crystal; symmetry; case; method; remark; result
ReWCr10; #2; biaxial ε∥ = +2%, (001) plane; DFT-r2SCAN; -; "d_max from Re to its first coordination shell 2.951 Å; ε⊥ (normal to the (001) plane) -1.492 %"
Bi2S3; P21/m; on the lattice of Bi2Se3; r2SCAN+D4; doubtful; directionally averaged hole effective mass (harmonic mean) 1.311 m0
BaAg2AlS4; I-42m; -; PET-MAD-S 1.6 (machine-learned potential); -; "elastic stiffness coefficient c44 19.57 GPa; ν_VRH 0.323; vL (polycrystal) 4.375 km s⁻¹; polycrystalline transverse sound velocity 2.238 km s⁻¹; θD from elastic constants 262.8 K"
TiSn3SSe7; #156; -; HISS; -; calculated band gap 1.10 eV
yttrium oxybromide (YOBr); #166; cell parameters taken from YOCl; MS-B86bl; -; effective mass of electrons 1.21 m0
Au2SiO3; P21/m; -; DFT (LDA); doubtful: it includes the strain energy of another functional's geometry; ΔEf -1.28 eV per atom
Ca2ScNbO6; #225; -; QSGW; -; calculated band gap 5.65 eV
GeHf4C4Sn; #82; cell parameters taken from GeTa4C4Sn; DFT-HSE06; -; calculated band gap 1.01 eV